Calculated properties

Compound & Theory & Breaking C-O bond distance at the TS [angstrom] & Imaginary frequency of the transition state (magnitude, rigid slab) [cm^-1] & net Bader charge of the adsorbate at the transition state [e] & ZPE correction to E$_a$,fwd [eV] \\
\hline
CCO* → C2* + O* on Cu(111) & rev-vdW-DF2 & 1.82 & 506 & -1.49 & -0.10 \\
scission of surface-bound CH$_3$OH into surface-bound CH$_3$ and OH on Mo(321) & rev-vdW-DF2 & 2.04 & 444 & -0.35 & -0.14 \\